Calculated properties

compound	space group	case	theory	E_mix [meV per atom]	regular solution parameter Ω [eV per shared site]	ρ [g/cc]	deviation from Vegard's law, (V − V_Vegard)/V_Vegard [%]
Co0.5Fe0.5B	Pnma	random alloy	r2SCAN	31.3	0.250	7.23	-0.2